Computed values

Crystal  Space group  System  Functional  Remark  Formation energy relative to that of another arrangement of the same pair [eV]  ΔEf relative to the most stable C site (Sc-rich limit set by E_f = 0 for a native defect) [eV]  ΔEf relative to the most stable C site (Si-rich limit set by E_f = 0 for a native defect) [eV]  Relative formation energy of C (most stable site = 0) at chemical potentials midway between the two limits [eV]
ScSi  Cmcm  interstitial C next to a vacancy of Sc, in a hole beside the vacant site  r²SCAN  not checked against measurements; probably only metastable against splitting into two defects  -0.12  6.00  1.02  2.81